Computed values

| Formula | Space group | Case | Method | Remark | Result |
|---|---|---|---|---|---|
| CoFeB2 | Amm2 | - | MACE-MPA-0 (machine-learned potential) | - | bulk modulus 245 GPa |
| In3GaAl2N6 | P3m1 | (0001) plane strained biaxially by -1.2% | PBEsol | - | lowest optical phonon at the zone centre (negative if imaginary) 51.74 cm⁻¹ |
| Ba2OsH6 | Fm-3m | - | LDA | - | mean electronic relative permittivity 4.747; long-wavelength refractive index (mean over directions) 2.179; birefringence (extraordinary less ordinary index) 0.000 |
| AgRhS2 | P-3m1 | keeping the NaRhS2 lattice | r2SCAN | - | mean distance to the nearest neighbour 2.521 Å; mean distance from the Ag site to its 8 nearest neighbours 2.926 Å |
| Li3ReO4 | I-42m | at p = 10 GPa | SevenNet-l3i5 (machine-learned potential) | - | volume 9.8 Å³/atom |
| TaAu | Cmme | - | LDA | doubtful: it includes the strain energy of another functional's geometry | formation energy -0.09 eV/atom |
| Ga2AlN3 | I-4m2 | under uniaxial strain of +0.8% in the [110] direction | r2SCAN | - | volume 11.1 Å³/atom |
| SrPbFeBiO6 | F-43m | keeping the SrPbFeNbO6 lattice | PBEsol | - | calculated band gap 0.00 eV |
| TiMoAgAl | Pmmm | - | SevenNet-0 (machine-learned potential) | doubtful: it relaxed to a cell whose proportions differ from the given one's by over 8% | lowest optical phonon at the zone centre (negative if imaginary) 65.59 cm⁻¹ |
| V8Pt | I4/mmm | - | TM | - | density of states within about 0.2 eV of the Fermi level 1.051 states/eV per atom |
| NbRuIrCo | Pmmm | - | r2SCAN | - | volume 13.8 Å³/atom |
| ordered In0.75Al0.25P0.5Sb0.5 | Pmm2 | - | SOGGA | - | formation energy -0.07 eV/atom |
| anti-CdI2-type tantalum hemicarbide | - | - | HSE06 | doubtful | mean Fermi velocity 4.748 10⁵ m/s |
| tungsten digermanide | I4/mmm | under uniaxial strain of +1.5% in the [100] direction, other dimensions fixed | HSE06 | - | density of states within about 0.2 eV of the Fermi level 0.108 states/eV per atom; energy relative to the unstrained cell 3.851 meV/atom; uniaxial stress, positive in tension 5.496 GPa |
| K2GeSeTe | P21/m | - | r2SCAN | - | mean electron effective mass 0.33 m_e |
| YScInN3 | P3m1 | under biaxial strain of -3% in the (0001) plane, other dimensions fixed | r2SCAN | - | calculated band gap 1.34 eV |